Calculated properties

With GGA-PBEsol, we obtain for MnOsCo6Ga4 (I4/mmm) a net moment of 0.14 μB/atom.

With r²SCAN, we obtain for Co4AgAl5 (P4/mmm) a net moment of 0.09 μB/atom.

With SCAN+rVV10, we obtain for MgBeMn4Se6 (P3m1) a net moment of 1.67 μB/atom.

With PBEsol+SOC, we obtain for CeCuCd (P-62m) (remark: doubtful) a net moment of 0.01 μB/atom.

With r²SCAN, we obtain for Ni4Au2Ag3 (C2/m) (on the lattice of Pd4Au2Ag3) a net moment of 0.32 μB/atom.

With OFR2, we obtain for Mn5Fe2Pt3 (P4/mmm) (keeping the Mn5Fe2Ni3 lattice) a net moment of 1.89 μB/atom.

Calculations on Cr3Au5 (Cmmm) (at 6 GPa) with GGA-PBEsol (remark: not the ground state) yield a net moment of 1.46 μB/atom.

Calculations on V2MnPd9 (P4/mmm) with r²SCAN yield a net moment of 0.58 μB/atom.